PET-OMAD-S (machine-learned potential) gives BiAsTe [Pnma] a formation enthalpy of -0.05 eV/atom.
DFT (LDA) predicts that HfZr2S3Te3 [Cm] (remark: doubtful: it includes the strain energy of another functional's geometry) has a formation enthalpy of -1.32 eV/atom.
hybrid DFT (HSE06) predicts that tetragonal ZrSiC2 [P-4m2] has a formation enthalpy of 0.02 eV/atom.
SevenNet-0 (machine-learned potential) gives tetragonal Rb3CsS2 [P-4m2] a formation enthalpy of -1.02 eV/atom.
BEEF-vdW predicts that orthorhombic Ni2YC2 [Fddd] has a formation enthalpy of 0.01 eV/atom.
r2SCAN+D3(BJ) predicts that trigonal TiP2O6F2 [P-3] has a formation enthalpy of -2.85 eV/atom.
DFT (LDA) gives tetragonal Ir2RuZr [P4/mmm] (remark: doubtful: it includes the strain energy of another functional's geometry) a formation enthalpy of -0.53 eV/atom.
SCAN gives hexagonal In3O [P6322] (remark: doubtful: it includes the strain energy of another functional's geometry) a formation enthalpy of -0.44 eV/atom.